Computed values

In4GaAsSb4(11-20) surface in R3m, t_film = 4.5 Å; HSEsol; calculated smallest direct gap: 1.909 eV
HgZn3Se4 in P3m1; HISS; calculated smallest direct gap: 1.546 eV; hole mass (harmonic mean over directions): 0.355 m_e
SrAlSiH(11-20) surface in P3m1, t_film = 4.2 Å; GW (G₀W₀@r²SCAN); calculated smallest direct gap: 2.374 eV
In2Ga2AlN5(100) surface in C2, t_film = 3.7 Å; PBEsol; calculated smallest direct gap: 1.267 eV
MgZnSe2 in I-42d; HSE06; calculated smallest direct gap: 2.990 eV
WInO4 in P21/c, (001) surface, 10.6 Å film; HSE06; calculated smallest direct gap: 2.404 eV
double perovskite Sr2ScSbO6(010) surface in P21/c, t_film = 5.7 Å; HSE12s; calculated smallest direct gap: 4.327 eV
Al5P2Sb3(100) surface in Imm2, t_film = 6.2 Å; HSE06; calculated smallest direct gap: 0.999 eV
MgCd2SSe2(100) surface in Cmc21, t_film = 12.6 Å; HSE03; calculated smallest direct gap: 2.687 eV
TlCdF2Br in P4mm, 2D sheet, 1 monolayer; rev-vdW-DF2; calculated smallest direct gap: 0.927 eV
MgZrRhIn in F-43m; HSE06; calculated smallest direct gap: 1.589 eV; hole mass (harmonic mean over directions): 0.707 m_e
Sc4BBrCl4(010) surface in C2/m, t_film = 7.1 Å; HSE06 (remark: doubtful); calculated smallest direct gap: 0.343 eV
WMoSeTe3 in Pmn21; HSE06; calculated smallest direct gap: 1.300 eV; hole mass (harmonic mean over directions): 1.305 m_e
LaYO4(010) surface in Cm, t_film = 4.0 Å; HISS; calculated smallest direct gap: 5.271 eV
Pb4SnTe5(100) surface in I4/mmm, t_film = 4.5 Å; HSE06; calculated smallest direct gap: 1.476 eV; vs measured: Pb0.8Sn0.2Te (alloy, Fm-3m): band gap = 0.21 eV (300 K, p-type, electrolyte contact, near-surface region, capacitance-voltage extrapolation)
CdSiN2(010) surface in Pna21, t_film = 6.7 Å; HSE06; calculated smallest direct gap: 2.963 eV